{"formula": "Ag2CdI4", "sg": "I-42m", "case": "-2.4% biaxial strain in the (100) plane", "xc": "vdW-DF-cx", "volume per atom [Å3/atom]": 34.5}
{"formula": "ordered In₀.₅Ga₀.₅P₀.₂₅Sb₀.₇₅", "sg": "Cm, monoclinic", "case": "at 1.5 gigapascals", "xc": "LDA", "volume per atom [Å3/atom]": 27.7}
{"formula": "Pt₃Fe₂Mn", "sg": "P2/m, monoclinic", "xc": "r²SCAN", "remark": "not the ground state", "volume per atom [Å3/atom]": 14.3}
{"formula": "TiZnIn2", "sg": "P4/mmm", "xc": "r²SCAN", "volume per atom [Å3/atom]": 18.5}
{"formula": "CrB-type ScSi", "sg": "Cmcm, orthorhombic", "xc": "LDA", "volume per atom [Å3/atom]": 17.1}
{"formula": "AgKAsCl₆", "sg": "C2, monoclinic", "xc": "r2SCAN+SOC", "volume per atom [Å3/atom]": 29.3}
{"formula": "SnHg2MgTe4", "sg": "I-4", "xc": "PBEsol", "volume per atom [Å3/atom]": 36.7}
{"formula": "PbSr₄S₅", "sg": "I4/mmm, tetragonal", "xc": "r²SCAN", "volume per atom [Å3/atom]": 27.4}
{"formula": "Ta5Rh", "sg": "P4/mmm", "case": "+2% biaxial strain in the (001) plane", "xc": "SCAN+rVV10", "volume per atom [Å3/atom]": 17.1}
{"formula": "ZrSc₄Ag", "sg": "P4/mmm, tetragonal", "xc": "rMS-RPBEl", "volume per atom [Å3/atom]": 23.6}
{"formula": "ScIn", "sg": "P4/mmm, tetragonal", "xc": "PBEsol", "volume per atom [Å3/atom]": 21.6}
{"formula": "Lu2PdAg", "sg": "P4/mmm", "xc": "BLYP+U", "volume per atom [Å3/atom]": 22.6}